formula; space group; method; volume per atom [Å³/atom]
HfZr3Se2S6; C2; LDA; 22.6
Cs2CaHgF6; Fm-3m, #225; PBE; 19.8